First-principles data

Task: estimate the r2SCAN + T-matrix and Boltzmann transport result for a Be atom occupying a C lattice site (BeC) in 4H-carborundum (4H polytype, quasi-cubic (k) C site, charge -2, no free-carrier scattering, 1e20 defects/cm³, averaged over directions) (remark: this method missed its lab check on dopants that give free carriers; the defect's scattering is probably a little low; the change in the bonds probably reaches beyond the atoms calculated).
Answer: κL (300 K, defect IFC perturbation only) 271 W/mK